{"compound": "lanthanum tantalum arsenide (LaTaAs2)", "space_group": "R-3m", "method": "HSE06", "remark": "without LO-TO splitting", "top optical phonon [cm⁻¹]": 224}
{"compound": "cubic magnesium dioxide", "system": "+3% strain applied along the [001] axis", "method": "HSE06", "remark": "without LO-TO splitting", "top optical phonon [cm⁻¹]": 973}